Calculated properties

We ran r2SCAN+rVV10 on orthorhombic lithium lead bromide (LiPb2Br6) (space group Pnnm) and found that its colour CIELAB (L*) is 42, its colour CIELAB (a*) is 2, its colour CIELAB (b*) is -1 and its colour CIELAB (C*) is 2.
We ran r2SCAN+U on trigonal potassium uranium niobium oxide (K3UNb2O9) (space group P-3m1) and found that its nearest neighbours (Nb–O) is 1.99 Å, its nearest neighbours (U–O) is 2.15 Å and its nearest neighbours (K–O) is 2.88 Å.
When tetragonal ordered Cs1.5K0.5Te (space group P-4m2) is calculated with hybrid DFT (HSE06), the calculated band gap is 2.54 eV.
When Mn6Co5Ge (space group Cmmm) is calculated with DFT (r2SCAN), the site moments (Ge) is -0.15 μB.
We ran r2SCAN+rVV10 on recoil-free γ-ray resonance absorption by ruthenium-99 in triclinic sodium copper ruthenium chloride (NaCu2RuCl8) (space group P-1) and found that its isomer shift against Ru metal (Ru) is -0.41 mm/s, its quadrupole coupling (Ru) is 0.94 mm/s, its field gradient Vzz (Ru) is 12.2 ×10²¹ V/m² and its field gradient's asymmetry (Ru) is 0.46.
We ran DFT (r2SCAN) on BaNiIn3 (space group I4mm) and found that its elastic constant (C11) is 91.6 GPa, its elastic constant (C12) is 20.3 GPa, its elastic constant (C13) is 45.7 GPa, its elastic constant (C33) is 79.2 GPa, its elastic constant (C44) is 28.7 GPa and its elastic constant (C66) is 24.3 GPa.
We ran DFT (r2SCAN) on cubic rhodium platinum phosphide (RhPtP) (space group F-43m) and found that its calculated band gap with spin-orbit coupling is 0.00 eV.
When rhombohedral silver scandium sulfide (AgScS2) (space group R3m) is calculated with DFT (r2SCAN), the volume is 20.9 Å³/atom.
We ran DFT (r2SCAN) on orthorhombic Ba2PbSi2O6(SO4) (space group Pnma) and found that its electron effective mass is 1.20 m_e.
When ZrTi3Co2 (space group Cmcm) is calculated with DFT (r2SCAN), the field gradient Vzz (Zr) is 10.1 ×10²¹ V/m², the field gradient's asymmetry (Zr) is 0.78, the quadrupole coupling size (Zr) is 43.2 MHz, the highest NQR line (Zr) is 11.9 MHz, the field gradient Vzz (Co) is 3.70 ×10²¹ V/m² and the field gradient's asymmetry (Co) is 0.47.
We ran DFT (r2SCAN) on BaCo2Sn2 (space group C2/c) and found that its states at the Fermi level per eV per atom of its element (Ba 5d) is 0.35, its states at the Fermi level per eV per atom of its element (Co 3d) is 0.48, its states at the Fermi level per eV per atom of its element (Sn 5s) is 0.037 and its states at the Fermi level per eV per atom of its element (Sn 5p) is 0.36.
We ran DFT (r2SCAN) on orthorhombic intermetallic La2Mg4PdCu (space group Amm2) and found that its mean Bader charge (La) is 1.10 e, its mean Bader charge (Mg) is 0.90 e, its mean Bader charge (Pd) is -3.10 e and its mean Bader charge (Cu) is -2.70 e.
When recoil-free γ-ray resonance absorption by europium-151 in hilgardite-type Eu2B5O9Cl is calculated with DFT (r2SCAN), the mean isomer shift against EuF3 is -14.8 mm/s.
We ran DFT (r2SCAN) on tetragonal ordered SrIn0.5Ga0.5 (space group P4/mmm) and found that its shear modulus is 24.0 GPa, its Young's modulus is 55.9 GPa, its Poisson ratio is 0.16, its density is 4.74 g/cm³, its hydrostatic bulk modulus is 27.7 GPa and its universal anisotropy index is 0.40.
When triclinic KLiS2O7 (space group P-1) is calculated with DFT (r2SCAN), the energy above hull is 0.0 meV/atom, the cohesive energy is 4.37 eV/atom and the density is 2.58 g/cm³.
We ran r2SCAN+rVV10 on orthorhombic cesium potassium thallium antimonide (CsKTlSb) (space group Amm2) and found that its mean Bader charge (Cs) is 0.67 e, its mean Bader charge (K) is 0.76 e, its mean Bader charge (Tl) is -0.31 e and its mean Bader charge (Sb) is -1.13 e.
When tetragonal barium silver selenide (BaAgSe2) (space group P4/nmm) is calculated with r2SCAN+rVV10, the nearest neighbours (Ag–Se) is 2.77 Å, the nearest neighbours (Se–Se) is 3.08 Å and the nearest neighbours (Ba–Se) is 3.25 Å.
When Ca3RhSn (space group Fmmm) is calculated with DFT (r2SCAN), the states at Fermi level with spin-orbit coupling is 0.34 per eV per atom.
We ran r2SCAN+rVV10 shifted to the HSE06 gap on hexagonal Sr3Ca3As4P2 (space group P-62m) and found that its calculated onset above band gap is 1.22 eV, its onset of direct absorption at 10 per μm is 2.47 eV, its direct absorption at 589 nm is 2.2 per μm and its efficiency of an ideal solar cell 0.5 μm thick by direct absorption is 6.7 %.
We ran DFT (r2SCAN) on monoclinic scandium zirconium titanium nitride (Sc3ZrTi2N6) (space group C2/m) and found that its reflectance (450 nm) is 18 %, its reflectance (550 nm) is 15 %, its reflectance (633 nm) is 39 % and its reflectance (650 nm) is 50 %.
When LaY2Al (space group Amm2) is calculated with DFT (r2SCAN), the mean Bader basin volume (La) is 29.9 Å³, the mean Bader basin volume (Y) is 23.3 Å³ and the mean Bader basin volume (Al) is 37.5 Å³.
We ran DFT (r2SCAN) on BaLa3Ru (space group C2/m) and found that its interband ε2 (3 eV) is 11 and its interband ε2 (5 eV) is 3.7.
When tetragonal intermetallic Mg5Pd4In4 (space group I4/m) is calculated with DFT (r2SCAN), the interband ε2 (0.5 eV) is 88, the interband ε2 (0.75 eV) is 57, the interband ε2 (1 eV) is 42, the interband ε2 (1.25 eV) is 33, the interband ε2 (1.5 eV) is 25 and the interband ε2 (2 eV) is 14.
When rhombohedral ThHSI (space group R3m) is calculated with r2SCAN+rVV10, the calculated least direct gap is 3.59 eV and the calculated band gap with spin-orbit coupling is 3.27 eV.
We ran DFT (r2SCAN) on tetragonal intermetallic HfZr2Ga9 (space group P4/mmm) and found that its electrons per atom (filled shells, Ga 4p) is 2.0 and its band centre from the Fermi level (filled shells, Ga 4p) is -4.33 eV.
When monoclinic cesium potassium neptunium oxide (CsK2NpO4) (space group C2/m) is calculated with r2SCAN+U, the magnetisation is 0.14 T.
When C7H6ClN5Zn (space group P21/c) is calculated with r2SCAN+rVV10, the field gradient Vzz (Zn) is 1.75 ×10²¹ V/m², the field gradient's asymmetry (Zn) is 0.95, the quadrupole coupling size (Zn) is 5.16 MHz, the highest NQR line (Zn) is 1.38 MHz, the field gradient Vzz (Cl) is 12.5 ×10²¹ V/m² and the field gradient's asymmetry (Cl) is 0.15.
When orthorhombic intermetallic MnFe2Sn3 (space group Cmmm) is calculated with DFT (r2SCAN), the sizes of spin moments (with spin-orbit coupling, Mn) is 3.22 μB, the sizes of spin moments (with spin-orbit coupling, Fe) is 2.50 μB and the net spin moment (with spin-orbit coupling) is 7.43 μB per formula unit.
When tetragonal lanthanum copper nitride (La2CuN2) (space group I4/mmm) is calculated with DFT (r2SCAN), the bulk modulus is 111 GPa.
When orthorhombic intermetallic Ti5Rh4Au (space group Pmmm) is calculated with DFT (r2SCAN), the states at Fermi level with spin-orbit coupling is 0.82 per eV per atom.
When monoclinic AlNSeBr3 (space group P21/c) is calculated with r2SCAN+rVV10, the formation energy is -0.65 eV/atom.
We ran DFT (r2SCAN) on orthorhombic intermetallic SrRhGa4 (space group Cmcm) and found that its plasma frequency is 4.64 eV, its rms Fermi velocity is 6.35 ×10⁵ m/s, its resistivity times mean free path is 15.4 ×10⁻¹⁶ Ω m², its lowest plasma frequency is 3.84 eV, its highest plasma frequency is 5.68 eV and its resistivity times mean free path along best axis is 10.2 ×10⁻¹⁶ Ω m².